Calculated properties

Calculations on Ti_i at the 30° Shockley partial in Ge in Fd-3m, no. 227 (Burgers vector 1/6⟨112⟩, line along ⟨110⟩, glide plane (111), core structure: glide set, with its core atoms paired along the line, one defect per 16.1 Å of line) with HSE06 on r2SCAN geometries (remark: not checked against measurements; an electronic state is unsure) yield a most stable charge state (at the core, Fermi level at mid-gap) of 0.00 e, a most stable charge state (in the bulk, Fermi level at mid-gap) of 1 e, a transition level above the bulk valence band (+2/+1, at the core) of 0.19 eV, a transition level above the bulk valence band (+1/0, at the core) of 0.37 eV and a transition level above the bulk valence band (+2/+1, in the bulk) of 0.18 eV. Calculations on an Ru atom inserted into amorphous CaMgSi2O6 (E_F = E_g/2 above the VBM) with r2SCAN+rVV10 on r2SCAN geometries (remark: not checked against measurements; a learned potential made the glass) yield a most stable charge state of 2 e. With r2SCAN+rVV10 on r2SCAN geometries, we obtain for an Ag atom inserted into amorphous AlN (E_F = E_g/2 above the VBM) (remark: not checked against measurements; a learned potential made the glass) a most stable charge state of 1 e. Calculations on Mn_i in a-SiCN:H ([H] = 39 at.%) (E_F = E_g/2 above the VBM) with r²SCAN (remark: not checked against measurements; the glass is a bond-switching model; no lower charge was tried) yield a most stable charge state of 0.00 e.